r2SCAN+rVV10 run on F-covered InP(110) at a coverage of 5.4 F atoms/nm², starting from the clean surface, 1.47 nm² cell (remark: a rebuilt layer, which a real surface needn't reach; from a provisional projection) finished: mean F-P ICOHP for added fluorine bonded to 1 P = -9.46 eV, average F–P ICOBI of added F atoms coordinated to 1 P = 0.64